Simulation summary

* beta-SiC, In substituting for Si, charge -1, defect conc. 1E20 cm-3, w/o free-carrier scattering: HSE06 (partly with r²SCAN force constants) + T-matrix and Boltzmann transport (remark: the same calculation in r2SCAN missed its lab check on dopants that give free carriers; the defect's scattering is probably a little low; may not be converged in the phonon mesh; from a small supercell, whose images affect the defect strongly) κ<sub>L</sub> (300 K, defect IFC perturbation only) 376 W/m·K
* Ge, F at an interstitial site, charge -1, defect conc. 1E20 cm-3, w/o free-carrier scattering: HSE06 (partly with r²SCAN force constants) + T-matrix and Boltzmann transport (remark: the same calculation in r2SCAN missed its lab check on dopants that give free carriers) κ<sub>lat</sub> at 300 K with defect-induced IFC changes alone (defect mass set to zero) 55.2 W/m·K
* ZnO, Au substituting for Zn, orientationally averaged, 1×10²⁰ cm⁻³ defects in the -1 charge state, Au displaced from the lattice site on relaxation, without phonon–carrier scattering: PBEsol (partly with r²SCAN force constants) + T-matrix and Boltzmann transport (remark: the same calculation in r2SCAN missed its lab check on dopants that give free carriers; the defect's scattering is probably a little low) κ<sub>L</sub> (300 K, defect IFC perturbation only) 30.6 W/m·K
* AlAs, Ni at an interstitial site, charge state 0, 1×10²⁰ defects per cm³: PBEsol (partly with r²SCAN force constants) + T-matrix and Boltzmann transport (remark: the same calculation in r2SCAN missed its lab check; rough, as an atom is too loosely held to be harmonic) κ<sub>lat</sub> at 300 K with defect-induced IFC changes alone (defect mass set to zero) 37.0 W/m·K
* β-Ga<sub>2</sub>O<sub>3</sub>, Cr substituting for Ga, octahedral Ga site, neutral, 3 unpaired electrons, averaged over directions: HSE06 (partly with r²SCAN force constants) + T-matrix and Boltzmann transport (remark: the same calculation in r2SCAN missed its lab check; leaves out scattering by the defect's spin or reorientation) phononic thermal conductivity at 300 K with 1 × 10¹⁷ defects per cubic centimeter 16.2 W/m·K, lattice thermal conductivity κ<sub>L</sub> (300 K, 1e18 defects/cm³) 16.2 W/m·K, lattice thermal conductivity (LTC) with 1 × 10^19 defects/cm^3 at T = 300 K 16.2 W/m·K, phononic thermal conductivity at 300 K with 1 × 10²⁰ defects per cubic centimeter 15.9 W/m·K, lattice thermal conductivity at 300 K for a defect concentration of 1 × 10²¹ cm⁻³ 13.7 W/m·K
* MgO, B substituting for Mg, B relaxes away from the ideal site, net defect charge -1, phonon scattering by carriers not included: PBEsol (partly with r²SCAN force constants) + T-matrix and Boltzmann transport (remark: the same calculation in r2SCAN missed its lab check on dopants that give free carriers; the defect's scattering is probably a little low) phononic thermal conductivity at 300 K with 1 × 10¹⁷ defects per cubic centimeter 54.2 W/m·K, lattice thermal conductivity κ<sub>L</sub> (300 K, 1e18 defects/cm³) 53.9 W/m·K, lattice thermal conductivity (LTC) with 1 × 10^19 defects/cm^3 at T = 300 K 50.9 W/m·K, phononic thermal conductivity at 300 K with 1 × 10²⁰ defects per cubic centimeter 36.5 W/m·K, lattice thermal conductivity at 300 K for a defect concentration of 1 × 10²¹ cm⁻³ 15.8 W/m·K
* BN (F-43m, no. 216), Si substituting for N, defect charge -1, carrier-phonon scattering not included: HSE06 (partly with r²SCAN force constants) + T-matrix and Boltzmann transport (remark: the same calculation in r2SCAN missed its lab check on dopants that give free carriers; the defect's scattering is probably a little low) phononic thermal conductivity at 300 K with 1 × 10¹⁷ defects per cubic centimeter 903 W/m·K, lattice thermal conductivity κ<sub>L</sub> (300 K, 1e18 defects/cm³) 890 W/m·K, lattice thermal conductivity (LTC) with 1 × 10^19 defects/cm^3 at T = 300 K 796 W/m·K, phononic thermal conductivity at 300 K with 1 × 10²⁰ defects per cubic centimeter 519 W/m·K, lattice thermal conductivity at 300 K for a defect concentration of 1 × 10²¹ cm⁻³ 242 W/m·K
* ZnInGaO<sub>4</sub> (R3m, no. 160), Cr substituting for Ga, ordered configuration, +1 charge state, 2 unpaired spins, carrier scattering excluded, defect density 1e20 cm⁻³: PBEsol (partly with r²SCAN force constants) + T-matrix and Boltzmann transport (remark: the same calculation in r2SCAN missed its lab check on dopants that give free carriers; the defect's scattering is probably a little low; leaves out scattering by the defect's spin or reorientation; the real, disordered material conducts heat much less well) lattice thermal conductivity perpendicular to the c axis at 300 K 24.4 W/m·K, lattice contribution to the thermal conductivity in the c direction at 300 K 18.2 W/m·K
* c-In<sub>2</sub>O<sub>3</sub>, Zn substituting for In, 1 × 10²⁰ cm⁻³ defects in the -1 charge state on C2 indium sites, excluding phonon scattering by free carriers: r²SCAN + T-matrix and Boltzmann transport (remark: this method missed its lab check on dopants that give free carriers) lattice thermal conductivity at 300 K with defect scattering from the mass difference only 13.2 W/m·K
* beta-Si3N4 (P63/m), Sb on Si's site, charge -1, Sb relaxed off the site, like an interstitial beside a vacancy, no free-carrier scattering, 1e20 defects/cm³, averaged over directions: PBEsol (partly with r²SCAN force constants) + T-matrix and Boltzmann transport (remark: the same calculation in r2SCAN missed its lab check on dopants that give free carriers; the defect's scattering is probably a little low; this method makes the pure crystal's conductivity far too high) 300 K lattice thermal conductivity with phonon MFPs boundary-limited to 20 nm 15.0 W/m·K, 300 K lattice thermal conductivity with phonon MFPs boundary-limited to 100 nm 25.4 W/m·K, 300 K lattice thermal conductivity with phonon MFPs boundary-limited to 1000 nm 37.2 W/m·K
* GaP, O substituting for P, defect charge +1, carrier-phonon scattering not included: HSE06 (partly with r²SCAN force constants) + T-matrix and Boltzmann transport (remark: the same calculation in r2SCAN missed its lab check on dopants that give free carriers; the defect's scattering is probably a little low) phononic thermal conductivity at 300 K with 1 × 10¹⁷ defects per cubic centimeter 112 W/m·K, lattice thermal conductivity κ<sub>L</sub> (300 K, 1e18 defects/cm³) 102 W/m·K, lattice thermal conductivity (LTC) with 1 × 10^19 defects/cm^3 at T = 300 K 72.9 W/m·K, phononic thermal conductivity at 300 K with 1 × 10²⁰ defects per cubic centimeter 36.7 W/m·K, lattice thermal conductivity at 300 K for a defect concentration of 1 × 10²¹ cm⁻³ 14.5 W/m·K
* GaAs, Na at an interstitial site, charge +1, defect conc. 1E20 cm-3, w/o free-carrier scattering: HSE06 (partly with r²SCAN force constants) + T-matrix and Boltzmann transport (remark: the same calculation in r2SCAN missed its lab check on dopants that give free carriers; the defect's scattering is probably a little low) 300 K lattice thermal conductivity with phonon MFPs boundary-limited to 20 nm 5.79 W/m·K, 300 K lattice thermal conductivity with phonon MFPs boundary-limited to 100 nm 12.3 W/m·K, 300 K lattice thermal conductivity with phonon MFPs boundary-limited to 1000 nm 23.6 W/m·K
* zincblende GeSi, S substituting for Ge, ordered configuration, +1 charge state, spin moment 1 μ<sub>B</sub>, carrier scattering excluded, defect density 1e20 cm⁻³: r²SCAN + T-matrix and Boltzmann transport (remark: this method missed its lab check on dopants that give free carriers; leaves out scattering by the defect's spin or reorientation; rough, as its electronic state depends on the k-points; the real, disordered material conducts heat much less well; its structure depends on the supercell's size) lattice thermal conductivity at 300 K with defect scattering from the mass difference only 96.1 W/m·K, κ<sub>L</sub> (300 K, defect IFC perturbation only) 45.7 W/m·K
* cubic BAs, F substituting for As, defect charge -1, spin moment 1 μ<sub>B</sub>, off-site F configuration, scattering by free carriers excluded: HSE06 (partly with r²SCAN force constants) + T-matrix and Boltzmann transport (remark: the same calculation in r2SCAN missed its lab check on dopants that give free carriers; leaves out scattering by the defect's spin or reorientation) phononic thermal conductivity at 300 K with 1 × 10¹⁷ defects per cubic centimeter 1560 W/m·K, lattice thermal conductivity κ<sub>L</sub> (300 K, 1e18 defects/cm³) 1180 W/m·K, lattice thermal conductivity (LTC) with 1 × 10^19 defects/cm^3 at T = 300 K 416 W/m·K, phononic thermal conductivity at 300 K with 1 × 10²⁰ defects per cubic centimeter 110 W/m·K
* zinc-blende AlP (F-43m), Sb on P's site, neutral: r²SCAN + T-matrix and Boltzmann transport (remark: this method missed its lab check) phononic thermal conductivity at 300 K with 1 × 10¹⁷ defects per cubic centimeter 105 W/m·K, lattice thermal conductivity κ<sub>L</sub> (300 K, 1e18 defects/cm³) 101 W/m·K, lattice thermal conductivity (LTC) with 1 × 10^19 defects/cm^3 at T = 300 K 83.3 W/m·K, phononic thermal conductivity at 300 K with 1 × 10²⁰ defects per cubic centimeter 45.2 W/m·K, lattice thermal conductivity at 300 K for a defect concentration of 1 × 10²¹ cm⁻³ 15.2 W/m·K
* wurtzite BeO (P6<sub>3</sub>mc, no. 186), B substituting for Be, +1 charge state, 1 × 10²⁰ defects per cm³, excluding scattering by free carriers, isotropic average: HSE06 (partly with r²SCAN force constants) + T-matrix and Boltzmann transport (remark: the same calculation in r2SCAN missed its lab check on dopants that give free carriers) lattice thermal conductivity at 300 K with defect scattering from the mass difference only 378 W/m·K
* AlN, Pb substituting for Al, charge -1, defect conc. 1E20 cm-3, w/o free-carrier scattering: PBEsol (partly with r²SCAN force constants) + T-matrix and Boltzmann transport (remark: the same calculation in r2SCAN missed its lab check on dopants that give free carriers; the defect's scattering is probably a little low) lattice thermal conductivity perpendicular to the c axis at 300 K 82.2 W/m·K, lattice contribution to the thermal conductivity in the c direction at 300 K 89.9 W/m·K
* monoclinic HfO2 (P21/c), Mo on Hf's site, charge +2, no free-carrier scattering, 1e20 defects/cm³, averaged over directions: PBEsol (partly with r²SCAN force constants) + T-matrix and Boltzmann transport (remark: the same calculation in r2SCAN missed its lab check on dopants that give free carriers; the defect's scattering is probably a little low; the host's anharmonic force constants fit less well than usual) 300 K lattice thermal conductivity with phonon MFPs boundary-limited to 20 nm 4.87 W/m·K, 300 K lattice thermal conductivity with phonon MFPs boundary-limited to 100 nm 7.52 W/m·K, 300 K lattice thermal conductivity with phonon MFPs boundary-limited to 1000 nm 10.5 W/m·K
* InP, O substituting for P, defect charge -1, carrier-phonon scattering not included: HSE06 (partly with r²SCAN force constants) + T-matrix and Boltzmann transport (remark: the same calculation in r2SCAN missed its lab check on dopants that give free carriers; the defect's scattering is probably a little low; from a small supercell, whose images affect the defect strongly) phononic thermal conductivity at 300 K with 1 × 10¹⁷ defects per cubic centimeter 71.4 W/m·K, lattice thermal conductivity κ<sub>L</sub> (300 K, 1e18 defects/cm³) 68.9 W/m·K, lattice thermal conductivity (LTC) with 1 × 10^19 defects/cm^3 at T = 300 K 55.0 W/m·K, phononic thermal conductivity at 300 K with 1 × 10²⁰ defects per cubic centimeter 30.5 W/m·K, lattice thermal conductivity at 300 K for a defect concentration of 1 × 10²¹ cm⁻³ 13.8 W/m·K
* rutile GeO<sub>2</sub> (P4<sub>2</sub>/mnm, no. 136), As substituting for Ge, charge +1, defect conc. 1E20 cm-3, w/o free-carrier scattering: PBEsol (partly with r²SCAN force constants) + T-matrix and Boltzmann transport (remark: the same calculation in r2SCAN missed its lab check on dopants that give free carriers; the defect's scattering is probably a little low; the change in the bonds probably reaches beyond the atoms calculated) lattice thermal conductivity perpendicular to the c axis at 300 K 35.8 W/m·K, lattice contribution to the thermal conductivity in the c direction at 300 K 58.5 W/m·K
* Si, W at an interstitial site, uncharged: PBEsol (partly with r²SCAN force constants) + T-matrix and Boltzmann transport (remark: the same calculation in r2SCAN missed its lab check; rough, as it's largely extrapolated to long waves; from a small supercell, whose images affect the defect strongly) lattice thermal conductivity at 300 K for a defect concentration of 1 × 10²¹ cm⁻³ 12.4 W/m·K
* α-Al<sub>2</sub>O<sub>3</sub> (R-3c, no. 167), Pd substituting for Al, +1 charge state, 1 × 10²⁰ defects per cm³, excluding scattering by free carriers, isotropic average: r²SCAN + T-matrix and Boltzmann transport (remark: this method missed its lab check on dopants that give free carriers; the defect's scattering is probably a little low) 300 K lattice thermal conductivity with phonon MFPs boundary-limited to 20 nm 11.3 W/m·K, 300 K lattice thermal conductivity with phonon MFPs boundary-limited to 100 nm 17.8 W/m·K, 300 K lattice thermal conductivity with phonon MFPs boundary-limited to 1000 nm 25.8 W/m·K
* rutile SnO<sub>2</sub> (P4<sub>2</sub>/mnm, no. 136), Fe at an interstitial site, isotropic average, defect density 1e20 cm-3, +3 charge state, 5 unpaired spins, electron-phonon scattering not included: PBEsol (partly with r²SCAN force constants) + T-matrix and Boltzmann transport (remark: the same calculation in r2SCAN missed its lab check on dopants that give free carriers; the defect's scattering is probably a little low; leaves out scattering by the defect's spin or reorientation; rough, as an atom is too loosely held to be harmonic) 300 K lattice thermal conductivity with phonon MFPs boundary-limited to 20 nm 7.72 W/m·K, 300 K lattice thermal conductivity with phonon MFPs boundary-limited to 100 nm 12.0 W/m·K, 300 K lattice thermal conductivity with phonon MFPs boundary-limited to 1000 nm 17.2 W/m·K
* AlSb (F-43m), As on Al's site, neutral, 1e20 defects/cm³: HSE06 (partly with r²SCAN force constants) + T-matrix and Boltzmann transport (remark: the same calculation in r2SCAN missed its lab check; from a small supercell, whose images affect the defect strongly) lattice thermal conductivity at 300 K with defect scattering from the mass difference only 50.1 W/m·K, κ<sub>L</sub> (300 K, defect IFC perturbation only) 21.5 W/m·K